DFT results

Crystal	System	Method	Remark	Result
inward migration of sulfur at the stepped (321) surface of molybdenum	θ = 1.8 S atoms nm⁻², penetration from the preferred surface site to the preferred site 2.15–4.3 Å deep	r2SCAN+rVV10 + harmonic transition-state theory on rescaled rev-vdW-DF2 geometries and vibrations	not checked against measurements; rough, as the saddle is mainly a motion of other atoms; the saddle leads to a state with a displaced host atom	lg(k/s⁻¹) at 200 °C -64.2; lg(k/s⁻¹) at 300 °C -50.8; lg(k/s⁻¹) at 400 °C -41.4
tetragonal rutile SnO2	zinc–niobium defect pair (Zn_Sn–Nb_Sn), charge 0, spin 1/2, about Cs symmetry, nucleus: Nb with 6 O at 1.84 to 2.10 Å, part of the defect, 4.91 Å from the atom with the most spin	DFT-HSE06	transition-metal guests' couplings missed their lab check	⁹³Nb principal hyperfine coupling constant of smallest magnitude -0.15 MHz; intermediate-magnitude ⁹³Nb A-tensor eigenvalue -0.17 MHz; ⁹³Nb principal hyperfine coupling constant of largest magnitude 0.29 MHz; core-polarisation (CP) term in the isotropic HFCC of niobium-93 0.01 MHz